DFT results

Crystal, System, Method, Remark, Result
C at the asymmetric 52.2° grain boundary (3 -4 0)/(2 -11 10) (Σ75) in fcc Ir, "putative ground state, 5.41 solutes/nm²", LAK + Landauer transport, the same calculation in r2SCAN missed its lab check on pure metals' clean boundaries; the solute changed the boundary's structure, ΔRA relative to the clean boundary 0.125 fΩ m²; specific resistance 0.741 fΩ m²; mean probability of electron backscattering into the (3 -4 0) grain for incidence from that grain 59.9 %; mean probability of electron backscattering into the (2 -11 10) grain for incidence from that grain 59.3 %; Landauer conductance divided by cross-sectional area 0.8041 ×10¹⁵ S/m²
C impurity in a Σ3(110) twist boundary of BCC Mo, "interstitial occupancy, solute areal density of 4.75×10¹⁴ cm⁻²", LAK + Landauer transport, the same calculation in r2SCAN missed its lab check on pure metals' clean boundaries; may not be converged, ΔRA relative to the clean boundary 0.16 fΩ m²; specific resistance 0.952 fΩ m²; mean electron reflection probability 51.4 %; Landauer conductance divided by cross-sectional area 0.5402 ×10¹⁵ S/m²
O in fcc Cu (at the Σ7 (321)[-111] STGB), "interstitial occupancy, solute areal density of 4.18×10¹⁴ cm⁻²", r2SCAN + Landauer transport, this method missed its lab check on pure metals' clean boundaries; the solute changed the boundary's structure; may not be converged, ΔRA relative to the clean boundary 0.53 fΩ m²; specific resistance 0.686 fΩ m²; mean electron reflection probability 44.0 %; Landauer conductance divided by cross-sectional area 0.6405 ×10¹⁵ S/m²
sulfur at the asymmetric (10 -6 -4 1)/(8 -6 -2 -9) grain boundary with 70° misorientation in hexagonal close-packed ruthenium, "putative ground state, 1.99 solutes/nm²", LAK + Landauer transport, the same calculation in r2SCAN missed its lab check on pure metals' clean boundaries; the solute changed the boundary's structure, ΔRA relative to the clean boundary 0.033 fΩ m²; specific resistance 0.798 fΩ m²; mean probability of electron backscattering into the (10 -6 -4 1) grain for incidence from that grain 52.9 %; mean probability of electron backscattering into the (8 -6 -2 -9) grain for incidence from that grain 58.6 %; Landauer conductance divided by cross-sectional area 0.6990 ×10¹⁵ S/m²
O at the Σ5 (310)[001] symmetric tilt grain boundary in fcc Rh, "interstitial occupancy, solute areal density of 4.38×10¹⁴ cm⁻²", PBEsol + Landauer transport, the same calculation in r2SCAN missed its lab check on pure metals' clean boundaries; the solute changed the boundary's structure; the functionals differ widely on the added resistance; may not be converged, ΔRA relative to the clean boundary 0.014 fΩ m²; specific resistance 0.557 fΩ m²; mean electron reflection probability 56.7 %; Landauer conductance divided by cross-sectional area 1.017 ×10¹⁵ S/m²
Cl-for-Al substitution at the Σ7 [-111] (321) symmetrical tilt GB of RuAl (CsCl prototype), boundary loaded with 3.0 solute atoms per nm², r2SCAN + Landauer transport, this method missed its lab check on pure metals' clean boundaries; the solute changed the boundary's structure; may not be converged, ΔRA relative to the clean boundary 0.56 fΩ m²; specific resistance 1.68 fΩ m²; mean electron reflection probability 69.7 %; Landauer conductance divided by cross-sectional area 0.4149 ×10¹⁵ S/m²